formula & symmetry & functional & modulus of elasticity in shear [GPa] & Young's modulus E [GPa] & Poisson's ratio ν & density ρ [g/cm3] & bulk modulus under hydrostatic loading [GPa] & universal anisotropy index A^U \\
\hline
HfTa$_4$Fe$_5$ & P4/mmm, no. 123 & r²SCAN & 85.5 & 224 & 0.31 & 13.5 & 195 & 0.09 \\
La$_4$MnSe$_7$ & Cm, no. 8 & r2SCAN+rVV10 & 22.9 & 60.7 & 0.32 & 5.76 & 55.9 & 1.0 \\
Rb$_2$PdF$_6$ & P6$_3$mc, no. 186 & r²SCAN & 12.5 & 32.1 & 0.28 & 4.35 & 24.7 & 0.04 \\
RhPtBi$_2$ & P$\bar{3}$m1, no. 164 & r²SCAN & 37.0 & 101 & 0.36 & 13.5 & 120 & 0.33 \\